| crystal | space group | functional | remark | result |
|---|---|---|---|---|
| NiCu2O3 | Pmmn, orthorhombic | r2SCAN+U+rVV10 | - | site magnetic moment (max.) 1.65 Bohr magnetons; μ_0M_s 0.00 T; energy gain of the FM state over the most stable alternative spin configuration -84 meV per magnetic atom |
| FeVSi | Pnma, orthorhombic | DFT-r2SCAN | - | site magnetic moment (max.) 2.28 Bohr magnetons; μ_0M_s 0.00 T; absolute value of the spin polarization at E_F 0.00 %; energy gain of the FM state over the most stable alternative spin configuration -34 meV per magnetic atom |
| CrYSiO5 | C2/c, monoclinic | DFT-r2SCAN | - | site magnetic moment (max.) 2.28 Bohr magnetons; μ_0M_s 0.00 T; energy gain of the FM state over the most stable alternative spin configuration -18.9 meV per magnetic atom |
| TiCoLa2S5 | Pnnm, orthorhombic | r2SCAN+rVV10 | - | site magnetic moment (max.) 1.73 Bohr magnetons; μ_0M_s 0.00 T |
| PdCoSr2O4 | P4/mmm, tetragonal | r2SCAN+U | - | site magnetic moment (max.) 2.36 Bohr magnetons; μ_0M_s 0.00 T; absolute value of the spin polarization at E_F 0.00 %; energy gain of the FM state over the most stable alternative spin configuration -8 meV per magnetic atom |
| Ba2LuO5 | Pmmn, orthorhombic | DFT-r2SCAN | the magnetic order is undecided | site magnetic moment (max.) 0.31 Bohr magnetons; μ_0M_s 0.09 T; absolute value of the spin polarization at E_F 75 %; energy gain of the FM state over the most stable alternative spin configuration 0.0 meV per magnetic atom |
| Fe2GeO5 | Pmc21, orthorhombic | DFT-HSE06 | - | site magnetic moment (max.) 3.72 Bohr magnetons; μ_0M_s 0.00 T; energy gain of the FM state over the most stable alternative spin configuration -259 meV per magnetic atom |
| Fe7Co3LiGeO16 | R3m, rhombohedral | r2SCAN+U | the magnetic order is undecided | site magnetic moment (max.) 3.97 Bohr magnetons; μ_0M_s 1.25 T; energy gain of the FM state over the most stable alternative spin configuration -57 meV per magnetic atom |
| ZrMn3S5 | C2/m, monoclinic | r2SCAN+rVV10 | - | site magnetic moment (max.) 4.26 Bohr magnetons; μ_0M_s 0.00 T; energy gain of the FM state over the most stable alternative spin configuration -86 meV per magnetic atom |
| RuV2O7 | Fmmm | r2SCAN+rVV10 | - | site magnetic moment (max.) 0.54 Bohr magnetons; μ_0M_s 0.00 T; energy gain of the FM state over the most stable alternative spin configuration -65 meV per magnetic atom |
| C15 Ni2Ca | - | DFT-r2SCAN | the magnetic order is undecided | site magnetic moment (max.) 0.25 Bohr magnetons; μ_0M_s 0.10 T; absolute value of the spin polarization at E_F 16 %; energy gain of the FM state over the most stable alternative spin configuration 3 meV per magnetic atom |
| Ga2Sc3 | Immm, orthorhombic | DFT-r2SCAN | - | site magnetic moment (max.) 0.22 Bohr magnetons; μ_0M_s 0.12 T; absolute value of the spin polarization at E_F 43 %; energy gain of the FM state over the most stable alternative spin configuration 10 meV per magnetic atom |
| ReK2Cl2F4 | Pnma, orthorhombic | DFT-r2SCAN | - | site magnetic moment (max.) 1.41 Bohr magnetons; μ_0M_s 0.00 T; energy gain of the FM state over the most stable alternative spin configuration -1 meV per magnetic atom |
| Ga5Co6Ge | Cmmm, orthorhombic | DFT-r2SCAN | - | site magnetic moment (max.) 0.82 Bohr magnetons; μ_0M_s 0.00 T; absolute value of the spin polarization at E_F 0.00 %; energy gain of the FM state over the most stable alternative spin configuration -21 meV per magnetic atom |
| MgNb2N4 | P3 | DFT-r2SCAN | - | site magnetic moment (max.) 0.11 Bohr magnetons; μ_0M_s 0.01 T; absolute value of the spin polarization at E_F 0.00 %; energy gain of the FM state over the most stable alternative spin configuration 5 meV per magnetic atom |
| MnFr4Cl6 | I4/mmm, tetragonal | r2SCAN+U+rVV10 | - | site magnetic moment (max.) 4.48 Bohr magnetons; μ_0M_s 0.00 T; energy gain of the FM state over the most stable alternative spin configuration -27 meV per magnetic atom |
| Mn3CTe | P-4m2 | DFT-r2SCAN | - | site magnetic moment (max.) 3.67 Bohr magnetons; μ_0M_s 0.00 T; absolute value of the spin polarization at E_F 0.00 %; energy gain of the FM state over the most stable alternative spin configuration -318 meV per magnetic atom |
| CoMnO5B | P21/c, monoclinic | r2SCAN+U | - | site magnetic moment (max.) 2.60 Bohr magnetons; μ_0M_s 0.48 T; energy gain of the FM state over the most stable alternative spin configuration 1 meV per magnetic atom |
| Fe4SrSi2P2 | I4/mmm, tetragonal | DFT-r2SCAN | - | site magnetic moment (max.) 1.36 Bohr magnetons; μ_0M_s 0.00 T; absolute value of the spin polarization at E_F 0.00 %; energy gain of the FM state over the most stable alternative spin configuration -63 meV per magnetic atom |
| NiBaN | P42/mmc, tetragonal | DFT-r2SCAN | the magnetic order is undecided | site magnetic moment (max.) 0.10 Bohr magnetons; μ_0M_s 0.03 T; absolute value of the spin polarization at E_F 7 %; energy gain of the FM state over the most stable alternative spin configuration 1 meV per magnetic atom |
| Cu3GdO3 | P2/c, monoclinic | DFT-r2SCAN | the magnetic order is undecided | site magnetic moment (max.) 6.86 Bohr magnetons; μ_0M_s 0.00 T; energy gain of the FM state over the most stable alternative spin configuration -4 meV per magnetic atom |
| Ti2V4CoGa3 | R-3m | DFT-r2SCAN | - | site magnetic moment (max.) 1.61 Bohr magnetons; μ_0M_s 0.00 T; absolute value of the spin polarization at E_F 0.00 % |
| Fe2CuCsSe3S | Pc, monoclinic | DFT-r2SCAN | - | site magnetic moment (max.) 3.37 Bohr magnetons; μ_0M_s 0.00 T; energy gain of the FM state over the most stable alternative spin configuration -396 meV per magnetic atom |
| Mn2V4C5 | C2/m, monoclinic | DFT-r2SCAN | - | site magnetic moment (max.) 2.43 Bohr magnetons; μ_0M_s 0.00 T; absolute value of the spin polarization at E_F 0.00 %; energy gain of the FM state over the most stable alternative spin configuration -19 meV per magnetic atom |